## alpha-Al₂O₃, C-vacancy pair (C_Al–V_Al), charge +2, spin 2, about C1 symmetry, nucleus: O with 3 Al at 1.87 to 1.94 Å, 5.07 Å from the atom with the most spin, mean of 2 alike
HSE results
remark: the ground state is unsure
p contribution to the site's PAW-sphere spin magnetisation: 0.636 electrons

## alpha-quartz SiO₂, interstitial Cu atom, charge 0, spin 1/2, about C2 symmetry, nucleus: O with 2 Si at 1.61 to 1.62 Å, 3.35 Å from the atom with the most spin, mean of 2 alike
HSE results
remark: this charge is never the stable one
p contribution to the site's PAW-sphere spin magnetisation: 0.002 electrons

## monoclinic HfO₂, interstitial C atom, charge -1, spin 1/2, about C1 symmetry, nucleus: O with 1 C at 1.43 Å and 3 Hf at 2.10 to 2.28 Å, 1.43 Å from the atom with the most spin
HSE results
remark: this charge is never the stable one
p contribution to the site's PAW-sphere spin magnetisation: 0.107 electrons

## HfSiO4 in I41/amd, B on Si's site, charge +1, spin 1, about C2v symmetry, nucleus: O with 1 B at 1.55 Å and 2 Hf at 2.32 to 2.46 Å, with the most spin, mean of 2 alike
HSE results
remark: a lower, rearranged state exists
p contribution to the site's PAW-sphere spin magnetisation: 0.681 electrons

## bixbyite In2O3 in Ia-3, F on O's site next to interstitial F, charge +1, spin 1/2, about C1 symmetry, nucleus: O with 4 In at 2.09 to 2.45 Å and 1 F at 2.39 Å, with the most spin
HSE results
p contribution to the site's PAW-sphere spin magnetisation: 0.431 electrons

## rutile GeO₂ in P4₂/mnm, N-H pair (N_O–Hᵢ), charge +1, spin 1/2, about Cs symmetry, nucleus: O with 3 Ge at 1.89 to 1.91 Å, 2.66 Å from the atom with the most spin, mean of 2 alike
HSE results
p contribution to the site's PAW-sphere spin magnetisation: 0.016 electrons

## rutile (TiO₂), Ga on the Ti site, charge +1, spin 1, about Cs symmetry, nucleus: O with 2 Ti at 1.89 to 1.99 Å and 1 Ga at 1.97 Å, 2.77 Å from the atom with the most spin, mean of 2 alike
HSE results
p contribution to the site's PAW-sphere spin magnetisation: 0.027 electrons

## periclase (MgO), Mg vacancy, charge 0, spin 1, about D4h symmetry, nucleus: O with 6 Mg at 2.08 to 2.15 Å, 2.94 Å from the atom with the most spin, mean of 8 alike
HSE results
remark: HSE06, which gave the structure, may spread the hole too far
p contribution to the site's PAW-sphere spin magnetisation: 0.025 electrons

## beta-Si3N4 in P63/m, C on N's site next to interstitial O, charge +2, spin 1/2, on the N site with 3 Si at a mean 1.73 Å, about C1 symmetry, nucleus: O with 1 C at 1.38 Å and 2 Si at 1.78 to 1.81 Å, part of the defect, 1.38 Å from the atom with the most spin
HSE results
p contribution to the site's PAW-sphere spin magnetisation: 0.024 electrons

## Hf1 O4 Zr1 in Pc, hafnium–oxygen divacancy (V_Hf–V_O), polar orthorhombic phase, Hf and Zr in alternate (001) planes, charge -1, spin 1/2, on the O site with 2 Hf and 1 Zr at a mean 2.11 Å, about C1 symmetry, nucleus: O with 2 Zr at 2.04 to 2.15 Å and 1 Hf at 2.07 Å, 2.72 Å from the atom with the most spin
HSE results
remark: this charge is never the stable one
p contribution to the site's PAW-sphere spin magnetisation: 0.013 electrons

## C in Fd-3m, interstitial N, charge 0, spin 1/2, about C2v symmetry, nucleus: N with 3 C at 1.27 to 1.38 Å, part of the defect, 1.27 Å from the atom with the most spin
HSE results
p contribution to the site's PAW-sphere spin magnetisation: -0.010 electrons

## zinc-blende BN, boron–nitrogen divacancy (V_B–V_N), charge +2, spin 1, about C3v symmetry, nucleus: N with 4 B at 1.56 to 1.58 Å, 2.47 Å from the atom with the most spin, mean of 6 alike
HSE results
p contribution to the site's PAW-sphere spin magnetisation: 0.027 electrons